Calculated properties

CrCo7 (Fm-3m, #225) was studied in MS0, where its DOS within ~0.4 eV of E_F equals 0.606 states/eV per atom, its electron spin polarization in an energy window around E_F equals 53.13 % and its largest on-site spin moment equals 2.244 μB.
Ca12Ag11PdAl18 (Cm, #8) was studied in DFT (PBEsol), where its DOS within ~0.4 eV of E_F equals 0.485 states/eV per atom.
Cd4SnSe5 (C2/m, #12) was studied in r2SCAN meta-GGA, where its DOS within ~0.4 eV of E_F equals 0.096 states/eV per atom.
Mg4SbAsN (Cmcm, #63) was studied in vdW-DF3-opt2, where its DOS within ~0.4 eV of E_F equals 0.432 states/eV per atom.
Within r2SCAN-L, ReNi4 (I4/m) is found to have a DOS within ~0.4 eV of E_F of 0.890 states/eV per atom.
Ti6N (C2/m, #12) was studied in DFT (PBEsol), where its DOS within ~0.4 eV of E_F equals 0.964 states/eV per atom.
Within revTPSS, Ta2VSi2 (P4/mbm, #127) is found to have a DOS within ~0.4 eV of E_F of 0.624 states/eV per atom.
Nb2Mo2O9N (P1) (close pair) was studied in HSE06 hybrid DFT, where its DOS within ~0.4 eV of E_F equals 0.138 states/eV per atom.
CaMgAg5 (I-4m2, #119) was studied in r2SCAN+rVV10, where its DOS within ~0.4 eV of E_F equals 0.344 states/eV per atom.
Within HSE06 hybrid DFT, a W atom occupying a Co lattice site (WCo) (6-fold site) in Hf4Co7Ge6 (Im-3m, #229) (1 out of 14) is found to have a DOS within ~0.4 eV of E_F of 0.279 states/eV per atom.
Zr substituting for Hf (11-fold site) in Hf3NbAl2 (P-3m1) (1 in 18) was studied in DFT (PBEsol), where its DOS within ~0.4 eV of E_F equals 0.787 states/eV per atom.
Within HSEsol, a neutral Mo antisite on the Ta site (MoTa) in TaNbMoP3 (Amm2, #38) (30 atoms per supercell) is found to have a DOS within ~0.4 eV of E_F of 0.269 states/eV per atom.
Within rSCAN, substitutional Be (BeCu) in copper (x_Be = 6.25%) is found to have a DOS within ~0.4 eV of E_F of 0.284 states/eV per atom.
Within r2SCAN meta-GGA, a neutral vacant La site (VLa) (site 1 of 2) in La8Si5As (I-4, #82) (28 atoms per supercell) (remark: doubtful: the average over energy may be far from the value at the Fermi level itself, and can even change the other way) is found to have a DOS within ~0.4 eV of E_F of 0.533 states/eV per atom.
Within WC, Ca2MgGa3Al4 (P-4m2, #115) is found to have a DOS within ~0.4 eV of E_F of 0.298 states/eV per atom.
A neutral vacant vanadium site (Va_{V}) (14-fold site) in V4W3Cr (P4/mmm, #123) (32 atoms per supercell) was studied in DFT (PBEsol), where its DOS within ~0.4 eV of E_F equals 0.958 states/eV per atom.
Within r2SCAN+rVV10, substitutional Na (NaIr) in iridium (1 out of 27) is found to have a DOS within ~0.4 eV of E_F of 0.918 states/eV per atom.
Within r2SCAN meta-GGA, an As atom occupying a Si lattice site (AsSi) in MnCo2Si (P4/mmm, #123) (1 out of 8) is found to have a DOS within ~0.4 eV of E_F of 0.310 states/eV per atom, an electron spin polarization in an energy window around E_F of 86.91 %, a net spin magnetization integrated over the cell of 41 μB and a largest on-site spin moment of 3.217 μB.
Within HSE06 hybrid DFT, Zn substituting for Pd (site 4 of 5) in Sc3Pd12In (P4/mmm) (8.33% Zn) is found to have a DOS within ~0.4 eV of E_F of 0.227 states/eV per atom.
Within HSE06 hybrid DFT, a Fe atom occupying a Ti lattice site (FeTi) in Hf3Zr2Ti2N7 (C2/m, #12) (x_Fe = 16.7%) is found to have a DOS within ~0.4 eV of E_F of 0.252 states/eV per atom, an electron spin polarization in an energy window around E_F of -1.74 %, a net spin magnetization integrated over the cell of 4.321 μB and a largest on-site spin moment of 3.384 μB.
Within EV93, a Fe atom occupying a Co lattice site (FeCo) in Mn6CoPt (P4/mmm, #123) (1 out of 4) is found to have a DOS within ~0.4 eV of E_F of 1.341 states/eV per atom, an electron spin polarization in an energy window around E_F of 10.67 %, a net spin magnetization integrated over the cell of 16.14 μB and a largest on-site spin moment of 2.148 μB.
A Pb atom occupying a Nb lattice site (PbNb) in niobium(II) sulfide (P3m1, #156) (1 out of 18) was studied in HSEsol, where its DOS within ~0.4 eV of E_F equals 0.488 states/eV per atom.
A Ga atom occupying a Ni lattice site (GaNi) (site 2 of 5) in Fe4Co2PtNi9 (Pmmm, #47) (x_Ga = 11.1%) was studied in DFT-LDA, where its DOS within ~0.4 eV of E_F equals 1.052 states/eV per atom, its electron spin polarization in an energy window around E_F equals -55.45 %, its net spin magnetization integrated over the cell equals 18.44 μB and its largest on-site spin moment equals 2.795 μB.
Within r2SCAN meta-GGA, a Sn atom occupying a Ga lattice site (SnGa) (4-fold site) in Sr2Au4AgGa3 (C222, #21) (1 out of 9) is found to have a DOS within ~0.4 eV of E_F of 0.399 states/eV per atom.
A neutral Ge vacancy in Zr4NiGe (I422) (24-atom cell) was studied in DFT-LDA, where its DOS within ~0.4 eV of E_F equals 1.215 states/eV per atom.
Within HSE06 hybrid DFT, a neutral Co antisite on the B site (CoB) in Co8NiB2Si4 (I-42m, #121) (30 atoms per supercell) is found to have a DOS within ~0.4 eV of E_F of 0.140 states/eV per atom, an electron spin polarization in an energy window around E_F of 32.20 %, a net spin magnetization integrated over the cell of 19.92 μB and a largest on-site spin moment of 2.137 μB.
Within HSE06 hybrid DFT, an Al atom occupying a Nb lattice site (AlNb) in niobium(II) oxide (Pm-3m, #221) (1 out of 12) is found to have a DOS within ~0.4 eV of E_F of 0.218 states/eV per atom.
Within r2SCAN+rVV10, Fe substituting for Ti in corundum-type Ti2O3 (R-3c) (1 in 16) is found to have a DOS within ~0.4 eV of E_F of 0.487 states/eV per atom, an electron spin polarization in an energy window around E_F of -12.57 %, a net spin magnetization integrated over the cell of 3.772 μB and a largest on-site spin moment of 3.469 μB.
Within r2SCAN+SOC, Ba4BiTeO (Cmcm, #63) is found to have a DOS within ~0.4 eV of E_F of 0.674 states/eV per atom.
A Ta atom occupying a Pd lattice site (TaPd) in B2 PdAl (1 out of 16) was studied in HSE12s, where its DOS within ~0.4 eV of E_F equals 0.278 states/eV per atom.
A Cr atom occupying a vanadium lattice site (Cr_{V}) (9-fold site) in V3Al (P4/mmm, #123) (1 out of 24) was studied in MS-B86bl, where its DOS within ~0.4 eV of E_F equals 0.871 states/eV per atom.
A neutral Ru-on-Co antisite (next to 4 Co, 4 Ru and 4 Ta) in Ta2Ru3Co3 (P4mm) (32-atom cell) was studied in DFT (PBEsol), where its DOS within ~0.4 eV of E_F equals 1.087 states/eV per atom.